Within DFT (r2SCAN), Ni$_{4}$La$_{2}$GeSb$_{3}$ [No. 115] is found to have a volume of 19.4 Å³ per atom.
Within DFT (r2SCAN), SnAu$_{3}$Cs$_{2}$ [No. 51] is found to have a volume of 31.4 Å³ per atom.
Within DFT (r2SCAN), SnCdAg$_{2}$SeS$_{3}$ [No. 8] is found to have a volume of 25.3 Å³ per atom.
IrLiO$_{3}$ [No. 63] (NSP calculation) was studied in DFT (r2SCAN), where its volume equals 10.1 Å³ per atom.